Simulation summary

free-standing ZrO2 slab (parent phase: polar orthorhombic Pca21, orientation: (110), cation layers: 7), polar axis c, bare by r²SCAN+rVV10 (remark: not checked against measurements) -> polar displacement in the film's middle as a share of the bulk's (along the bulk's direction) 100 %, polar displacement of the cations relative to the anions in the film's middle (in-plane magnitude) 0.289 Å, polar displacement of the cations relative to the anions in the film's middle (out-of-plane magnitude) 0.003 Å
a free-standing (011) film of 8 cation layers cut from polar orthorhombic (Pca21) Hf0.5Zr0.5O2, polar axis c, Hf and Zr in alternate planes, with 1 × (F⁻ added on the positive face and O replaced by F on the negative face) per 37 Å² cell by r²SCAN+rVV10 (remark: not checked against measurements) -> polar displacement in the film's middle as a share of the bulk's (along the bulk's direction) 105 %, polar displacement of the cations relative to the anions in the film's middle (in-plane magnitude) 0.212 Å, polar displacement of the cations relative to the anions in the film's middle (toward the positive face) 0.217 Å
free-standing HfO2 slab (parent phase: polar orthorhombic Pca21, orientation: (111), cation layers: 5), polar axis c, 1×2 cell, with 1 × (O²⁻ added on the positive face and O²⁻ taken off on the negative face) per 90 Å² cell by r²SCAN+rVV10 (remark: not checked against measurements) -> polar displacement in the film's middle as a share of the bulk's (along the bulk's direction) 103 %, polar displacement of the cations relative to the anions in the film's middle (in-plane magnitude) 0.234 Å, polar displacement of the cations relative to the anions in the film's middle (toward the positive face) 0.182 Å